DFT results

crystal & space group & case & method & remark & result \\
\hline
(100)-oriented Ca2AgCu2 surface & C2/c, No. 15 & 14.2 Å slab & PBEsol & - & density of states N(E) averaged over approximately E_F ± 0.2 eV 0.481 states/eV per atom \\
Ni2AgSi & - & (110) film, film thickness ~8 Å, plane indexed on the ordered lattice, Cu replacing the outermost Ag atoms & r2SCAN & - & density of states N(E) averaged over approximately E_F ± 0.2 eV 0.428 states/eV per atom \\
PdAg2GaF6 & P-1, No. 2 & - & r2SCAN & - & density of states N(E) averaged over approximately E_F ± 0.2 eV 0.474 states/eV per atom \\
(11-20)-oriented HfV3C4 surface & R-3m, No. 166 & 7.5 Å slab & HSE06 & - & density of states N(E) averaged over approximately E_F ± 0.2 eV 0.299 states/eV per atom \\
(10-11)-oriented Ir3Sn4 surface & R-3m, No. 166 & 7.1 Å slab & HISS & doubtful & density of states N(E) averaged over approximately E_F ± 0.2 eV 0.335 states/eV per atom \\
(10-10)-oriented NbMoCo4 surface & P-3m1, No. 164 & 12.1 Å slab & HSE06 & - & density of states N(E) averaged over approximately E_F ± 0.2 eV 0.386 states/eV per atom; spin polarization ratio near the Fermi energy 17.79 %; highest spin magnetic moment among all atomic sites 2.174 μB \\
CrPt5 & - & (010) film, approximately 12 Å thick, with Ir on the outermost Pt sites & PBEsol & - & density of states N(E) averaged over approximately E_F ± 0.2 eV 1.153 states/eV per atom; spin polarization ratio near the Fermi energy 27.76 %; highest spin magnetic moment among all atomic sites 1.645 μB \\
(110)-oriented Y2CuTe surface & Cmcm, No. 63 & 7.9 Å slab & WC & - & density of states N(E) averaged over approximately E_F ± 0.2 eV 1.066 states/eV per atom \\
(10-11)-oriented RuNi2Cu2 surface & R-3m, No. 166 & 4.4 Å slab & r2SCAN & - & density of states N(E) averaged over approximately E_F ± 0.2 eV 1.270 states/eV per atom \\
Y6AlSb2 & P-62m & (10-10) surface, 14.1 Å film & PBEsol & - & density of states N(E) averaged over approximately E_F ± 0.2 eV 1.406 states/eV per atom \\
SrLa4Te5 & I4/mmm & (100) surface, 6.8 Å film & HSEsol & - & density of states N(E) averaged over approximately E_F ± 0.2 eV 0.423 states/eV per atom \\
TiTa2 & I4/mmm, No. 139 & - & TASK & - & density of states N(E) averaged over approximately E_F ± 0.2 eV 1.677 states/eV per atom; average Fermi velocity 3.528 10⁵ m/s \\
(11-20)-oriented Ba4PdCuZn2 surface & P-6m2, No. 187 & 11.2 Å slab & r²SCAN+rVV10 & - & density of states N(E) averaged over approximately E_F ± 0.2 eV 0.858 states/eV per atom \\
rock-salt YSb & Fm-3m & - & r²SCAN+rVV10 & - & density of states N(E) averaged over approximately E_F ± 0.2 eV 0.114 states/eV per atom \\
(11-20)-oriented Sc2TeSe surface & P-6m2, No. 187 & 9.7 Å slab & rev-vdW-DF2 & - & density of states N(E) averaged over approximately E_F ± 0.2 eV 0.849 states/eV per atom \\
Ba2InPbP & P2_1/m, No. 11 & - & PBEsol & - & density of states N(E) averaged over approximately E_F ± 0.2 eV 0.152 states/eV per atom; G_Hill 12.57 GPa; Young's modulus (Voigt–Reuss–Hill average) 31.27 GPa; Poisson's ratio ν_H in the Hill approximation 0.244; v_L (polycrystal) 2.526 km s⁻¹; S-wave velocity of the polycrystalline material 1.470 km s⁻¹ \\